Computed values

Crystal & Symmetry & Theory & ΔE$_{mix}$ vs. Pnma BaCaSn and Pnma SrCaSn [meV atom⁻¹] \\
\hline
Ba3SrCa4Sn4 & Pm & DFT-HSE06 & 2.469 \\